Formula & Symmetry & System & Functional & Remark & Result \\
\hline
Ta$_3$SiC & Cmcm, orthorhombic & - & DFT (r2SCAN) & - & volume 14.2 Å³ per atom \\
Ir4Ge3Sb6Te3 & R-3 & temperature: 300, doping: 20 & r²SCAN's bands with HSE06's correction to the gap (with spin-orbit coupling) & - & calculated band gap with spin-orbit coupling, negative for an overlap 0.98 eV \\
MoCu$_4$O$_5$ & I-4, tetragonal & - & r²SCAN+rVV10 & - & magnetic moment 0.00 μB per atom \\
RhSc$_2$LaTe$_6$ & Cmc2$_1$, orthorhombic & - & hybrid DFT (HSE06) & - & formation energy -1.28 eV per atom \\
Ti$_3$CN & R3m, rhombohedral & - & DFT-PBEsol & - & formation energy -1.23 eV per atom \\
Cs$_2$S$_2$O$_6$ (cesium dithionate) & P6$_3$mc, hexagonal & (11-24) facet & r²SCAN+rVV10 & perhaps lowered by a distortion & surface energy 0.38 J/m² \\
Sn$_2$ZrO$_6$ & Pmn2$_1$, orthorhombic & - & DFT (r2SCAN) & - & calculated least direct gap 1.99 eV \\
NbMgLi$_5$P$_4$ & P-42m, tetragonal & - & hybrid DFT (HSE06) & - & volume 17.7 Å³ per atom \\
CuTeCl$_5$ & C2, monoclinic & temperature: 300, bands: hse06, carriers: electrons, doping: 19 & phonons at Γ and the response to a field (r²SCAN+U+rVV10) & - & static permittivity, as AMSET was given it 9.7; polar phonon's effective energy 28 meV \\
Li2Ti4O9 & P3c1 & (10-14) surface & DFT (r2SCAN) & - & surface energy 1.08 J/m² \\
CoZnS$_2$ & Pmc2$_1$, orthorhombic & (100) facet & DFT (r2SCAN) & - & surface energy 0.67 J/m² \\
K$_2$Se$_3$ (potassium triselenide) & Cmc2$_1$, orthorhombic & - & r²SCAN+rVV10 & - & magnetic moment 0.00 μB per atom \\
Sc$_4$Si$_7$ & Fmm2, orthorhombic & - & DFT (r2SCAN) & - & density 3.36 g/cm³; energy above competing phases 63 meV/atom; cohesive energy 5.00 eV/atom; states at Fermi level 0.22 per eV per atom \\
Nb$_6$HfBaK$_3$Rb$_3$O$_{21}$ & P1, triclinic & - & DFT (r2SCAN) & - & bulk modulus 121 GPa \\
Ga$_2$HgS$_2$ & R-3m, rhombohedral & - & r²SCAN+rVV10 & - & volume 23.0 Å³ per atom \\
Al$_5$IrAs$_4$Te$_2$ & P4$_2$/mmc, tetragonal & - & DFT (r2SCAN) & - & volume 24.3 Å³ per atom \\
Cr$_3$VSiB$_4$ & Imm2, orthorhombic & spin-orbit: if heavy & DFT (r2SCAN) & - & phonon-limited resistivity at 300 K along the best direction 20.56 μΩ cm; ratio of the highest to the lowest resistivity by direction 1.88; phonon-limited resistivity at 77 K by Ziman's formula in r2SCAN, with any correction for spin-orbit coupling 1.35 μΩ cm; rise of the phonon-limited resistivity with temperature at 300 K in r2SCAN, with any correction for spin-orbit coupling 0.463 % per K; Drude lifetime of the electrons at 300 K in r2SCAN, with any correction for spin-orbit coupling 17.8 fs; plasma energy in r2SCAN, with any correction for spin-orbit coupling 3.05 eV \\
Co$_2$Ge$_3$Te$_3$ & R-3, rhombohedral & temperature: 600, bands: hse06, doping: 21 & Boltzmann transport at a constant relaxation time (r²SCAN's bands fitted to HSE06's, with spin-orbit coupling) & - & Seebeck coefficient with 10²¹ holes per cm³ at 600 K from the bands alone 94 μV/K; conductivity mass with 10²¹ holes per cm³ at 600 K 0.63 mₑ; complexity factor with 10²¹ holes per cm³ at 600 K 4.3; peak power factor with holes at 600 K for 10 fs 42.0 μW/(cm K²); peak power factor with holes at 600 K for 10 fs along the best axis 49.9 μW/(cm K²); ratio of the best axis's peak power factor with holes at 600 K to the worst axis's at that doping 1.9 \\
CuAg2Ge2Si3P6 & I-42m & - & hybrid DFT (HSE06) & - & calculated least direct gap 0.88 eV \\
Mg2HfN2 & P-3m1 & compare: mixture & BEEF-vdW against the same mixture relaxed again & - & energy in BEEF-vdW above the mixture of its competing phases 99 meV per atom \\
LaY3O6 & Ia-3 & temperature: 300 & Boltzmann equation in PET-MAD, on a structure that the potential relaxed and DFT didn't & - & share of the lattice thermal conductivity that is tunnelling between modes at 300 K by the Boltzmann equation in a learned potential 9.44 %; share of the heat-carrying phonons' scattering that is by four-phonon collisions at 300 K by the Boltzmann equation in a learned potential 2.3 %; free path beyond which half of the heat is carried at 300 K by the Boltzmann equation in a learned potential 87.6 nm; lattice thermal conductivity along a at 300 K by the Boltzmann equation in a learned potential 6.82 W/(m K); lattice thermal conductivity along b at 300 K by the Boltzmann equation in a learned potential 6.82 W/(m K); lattice thermal conductivity along c at 300 K by the Boltzmann equation in a learned potential 6.82 W/(m K) \\
ZnMg$_5$Sb$_2$As$_2$ & P3m1, trigonal & temperature: 300, bands: hse06, carriers: electrons, doping: 19 & strained cells' stresses (r²SCAN) & - & longitudinal modulus, as AMSET was given it 84 GPa \\
ZnPd & Cmmm, orthorhombic & - & DFT (r2SCAN) & - & formation energy -0.56 eV per atom \\
(S6)(As4O6) & R-3m & - & G0W0 from r²SCAN & - & calculated excess of the least direct gap over the band gap by G0W0, before the exciton 0.09 eV \\
AlPtSc & Cmcm, orthorhombic & - & BEEF-vdW & - & volume 17.8 Å³ per atom \\
Mg$_3$As$_2$ (magnesium arsenide) & Fdd2, orthorhombic & - & r²SCAN+rVV10 & - & bulk modulus 55 GPa \\
Be$_2$ZnN$_2$ & R-3m, rhombohedral & - & DFT (r2SCAN) & - & electronic permittivity 6.36; lowest optical vibration at Γ 155 cm⁻¹; highest vibration at Γ, with the longitudinal shift 971 cm⁻¹; mean frequency of the polar vibrations 258 cm⁻¹ \\
Be$_5$HgI$_{12}$ & C2, monoclinic & - & DFT (r2SCAN) & - & Debye mean of the sound speeds 1.18 km/s; highest sound speed in any direction 2.45 km/s; lowest sound speed in any direction 0.72 km/s; acoustic impedance of a polycrystal 8.0 MRayl; least lattice thermal conductivity at 300 K by Cahill's model 0.20 W/(m K) \\
ordered MnGe$_{0.25}$Si$_{0.75}$ & Pm, monoclinic & - & DFT (r2SCAN) & - & volume 13.7 Å³ per atom \\
Sn$_3$I$_4$Cl$_2$ & Pnma, orthorhombic & - & rev-vdW-DF2 & - & magnetic moment 0.00 μB per atom \\
W$_2$Hf$_2$BaK$_3$O$_{12}$ & P-4m2, tetragonal & (110) facet & r²SCAN+rVV10 & - & surface energy 1.32 J/m² \\
Sn$_2$GeO$_6$ & P4$_2$/mnm, tetragonal & temperature: 300 & Boltzmann equation in the hybrid HSE06 & - & mean lattice thermal conductivity at 300 K by the Boltzmann equation in HSE06 29.14 W/(m K); lattice thermal conductivity in its worst direction at 300 K by the Boltzmann equation in HSE06 27.22 W/(m K); ratio of the best direction's lattice thermal conductivity to the worst's at 300 K by the Boltzmann equation in HSE06 1.21; mean width of the phonons, as a share of their frequency, at 300 K by the Boltzmann equation in HSE06 0.92 %; share of the lattice thermal conductivity that is tunnelling between modes at 300 K by the Boltzmann equation in HSE06 1.56 % \\